At the GGA-PBE level, LiLaPbP2 (space group Pmmm) shows an a-axis length of 4.080 Å, a unit cell dimension b of 4.176 Å, a lattice parameter c of 6.509 Å, a volumetric mass density of 6.214 g/cm³ and a nearest-neighbor distance averaged over all atoms of 2.703 Å.
According to r2SCAN0, LiAuTa2O6 (space group R3) has a computed band gap Eg of 3.85 eV.
According to GGA-PBE, HfZr2TiO8 (space group P-42m) (-1.5% biaxial strain in the (001) plane) has a mean atomic volume of 10.8 Å³/atom.
At the PET-MAD-S 1.6 (machine-learned potential) level, ordered Sn0.5Ge0.5O2 (space group Cmmm) (+0.5% biaxial strain parallel to (001)) shows an E(ε) − E(0) of 0.599 meV per atom and a mean in-plane normal stress in the tension-positive convention of 1.779 GPa.
According to MACE-MPA-0 (machine-learned potential), Fe (space group I4/mmm) (+2.4% biaxial strain in the (001) plane) has a highest Γ-point phonon frequency of the simulation cell of 110.5 cm⁻¹.
According to DFT-LDA, LaZnPO (space group P4/nmm) has a harmonic mean of the directional hole effective masses of 0.397 m_0.
At the DFT-LDA level, a sheet of Ge2MnS4 shows a total magnetic moment per atom of 0.36 Bohr magnetons per atom.
According to GGA-PBEsol, IrPdSi2 (space group Pmm2) has a formation enthalpy of -0.60 eV per atom.
According to GGA-PBE, MgCd3Se4 (space group P3m1) has a volumetric mass density of 4.832 g/cm³, a nearest-neighbor distance averaged over all atoms of 2.651 Å, an a-axis length of 4.355 Å, a lattice parameter c of 14.17 Å and a mean Se-site bond distance (CN = 4) of 2.664 Å.
According to GGA-PBE, Mg3Cu3P4 (space group P-43m) has a volumetric mass density of 3.546 g/cm³, a nearest-neighbor distance averaged over all atoms of 2.427 Å, an a-axis length of 5.661 Å and a mean P-site bond distance (CN = 6) of 2.471 Å.
At the r2SCAN+D3(BJ)-ATM level, Al4B4N4As3P (space group P-6m2) (+3% biaxial strain parallel to (0001)) shows a mean atomic volume of 16.5 Å³/atom.
At the r²SCAN level, GeMo3C3Sn (space group P3m1) (remark: doubtful: it includes the strain energy of another functional's geometry) shows a formation enthalpy of 0.36 eV per atom.